Q: What does r2SCAN give for an In atom (bonded to 6 O; 3.97 Å from the defect) at an O vacancy holding one H (charge +1; as H on metal; the missing O was bonded to 1 In and 3 Zn; nearest metals Zn at 2.0 Å, In at 2.1 Å, Zn at 2.4 Å, Zn at 2.5 Å and Zn at 3.4 Å) in amorphous indium gallium zinc oxide with an atomic ratio of In:Ga:Zn = 3:1:2 (remark: not checked against measurements; a learned potential made the glass; without the cell's charged background, about 0.2 eV higher per unit of positive charge; with the core hole its sign may differ)?
A: The initial-state In 1s binding-energy shift (relative to its element's mean in the defect-free film) is -0.11 eV and the initial-state In 1s binding-energy shift (relative to the same atom without the defect) is 0.08 eV.

Q: What does optB88-vdW//rev-vdW-DF2 give for the surface step SiH3OC(CH3)(CHC(CH3)(O))* → SiH2OC(CH3)(CHC(CH3)(O))* + H* on the Co/Si-terminated CoSi(100) surface (remark: the same calculation in rev-vdW-DF2 missed its lab check; it probably has a faster way to split)?
A: The energy of the transition state relative to the gas-phase reactant is -2.62 eV.

Task: estimate the ωB97M-V//ωB97X-D3(BJ) result for the gas-phase dissociation ReO2F2⁻ → ReO2F + F⁻ (remark: not checked against measurements).
Answer: dissociation energy at 0 K 3.59 eV

Task: estimate the B2GP-PLYP-D3(BJ)//ωB97X-D3(BJ) result for the gas-phase dissociative electron attachment e⁻ + HfCp2(OMe) → HfCp2⁻ + OCH3 (remark: not checked against measurements).
Answer: thermochemical threshold energy at 0 K 4.95 eV

Task: estimate the r²SCAN+rVV10//rev-vdW-DF2 result for the dissociation of adsorbed HCOOH into adsorbed CHOH and O on O-precovered Mo(110) (10.7 O atoms per nm²) (supercell area of 1.12 nm²) (remark: the same calculation in rev-vdW-DF2 missed its lab check on clean surfaces' barriers; the layer has a lower arrangement that the search missed; the barrier may be far too high, as the path may not begin at the reactant's lowest pose; counts from the reactant's rearranged layer; the top may be too high, as its layer is in a higher form than the reactant's).
Answer: reverse activation barrier from the separately adsorbed products 2.36 eV and energy of the transition state less that on the clean surface, both relative to the gas 1.41 eV

Q: What does LAK on r²SCAN geometries give for an H atom (of a hydroxyl; nearest O at 0.974 and 2.39 Å; its O has Ga at 1.94 Å (which has 4 O), Zn at 2.11 Å (4 O), In at 2.24 Å (6 O)) at interstitial H (charge +1; as a hydroxyl; nearest metals Ga at 2.3 Å, Zn at 2.6 Å, In at 2.6 Å, Zn at 3.1 Å and Zn at 3.4 Å) in low-density a-InGaZnO4 (ρ = 5.24 g/cm³) (remark: such values missed their lab check, which had only other elements; a learned potential made the glass)?
A: The quadrupole coupling C_Q of ²H is 0.273 MHz and the field-gradient asymmetry η is 0.07.

Q: What does CCSD(T)//ωB97X-D3(BJ) give for the gas-phase dissociation HfCpBr → HfCp + Br (remark: not checked against measurements; a ground state's spin is unsure; spin-contaminated)?
A: The bond dissociation energy at 0 K is 4.65 eV.

Q: What does r²SCAN + SOC give for tetragonal Cu6 P5 Sr2 (space group I4/mmm) (at the r2SCAN equilibrium geometry)?
A: The product ρλ of resistivity and mean free path (constant mean free path, along a) is 27.8 ×10⁻¹⁶ Ω m², the product ρλ of resistivity and mean free path (constant mean free path, along c) is 39.9 ×10⁻¹⁶ Ω m² and the product ρλ of resistivity and mean free path (constant mean free path, from the conductivity's mean over directions) is 30.9 ×10⁻¹⁶ Ω m².

Task: estimate the B2GP-PLYP-D3(BJ)//ωB97X-D3(BJ) result for the gas-phase ion-pair formation e⁻ + MgH(NMe2) → MgH⁺ + NMe2⁻ + e⁻ (remark: not checked against measurements).
Answer: thermochemical threshold energy at 0 K 9.44 eV

Q: What does r²SCAN ΔSCF on r²SCAN+rVV10 geometries give for an I atom (in HfI4; bonded to Hf, and to Si of the surface) of reacted HfI4 (inserted into a surface Si-O bond) on SiO2 (amorphous, dried, strained and exposed Si, free OH: 1.4/nm²) (surface coverage 0.69 nm⁻²) (remark: not checked against measurements; one small patch, and a learned potential made the glass; the surface is metastable, as it has a lower form; other products may be lower)?
A: The core-level I 3d5/2 binding-energy shift (relative to I bonded to Hf in gaseous HfI4) is -0.07 eV, the initial-state part of the I 3d5/2 shift (relative to I bonded to Hf in gaseous HfI4) is 0.50 eV and the final-state (screening) part of the I 3d5/2 shift (relative to I bonded to Hf in gaseous HfI4) is -0.57 eV.

Q: What does RPBE give for a dangling bond of O3≡Si• type near the SiO2/Si0.75Ge0.25(001) interface (Si0.75Ge0.25 strained to Si) (3.6 Å into the amorphous SiO2 from interface 2, total charge 0, reaction: Si-H + H′2 → Si-H′ + HH′) (remark: one path at one site in one model; the same calculation in HSE06 missed its lab check)?
A: The energy of the initial state relative to the neutral passivated site alone and H2 in the gas is 0.62 eV, the energy of the transition state relative to the neutral passivated site alone and H2 in the gas is 2.81 eV and the energy of the final state relative to the neutral passivated site alone and H2 in the gas is 0.12 eV.

Task: estimate the PBEsol result for Pd2 cluster adsorbed on the bare theta-TaN(0001) surface with Ta termination (lowest-energy geometry found, no chemical reaction with the support) (remark: the same calculation in r2SCAN+rVV10 missed its lab check).
Answer: binding energy per atom against isolated adatoms (positive if bound) 0.00 eV, energy to detach one atom as an isolated adatom 0.00 eV, energy per atom relative to the bulk metal -0.98 eV and binding energy per atom against free atoms (positive if bound) 5.42 eV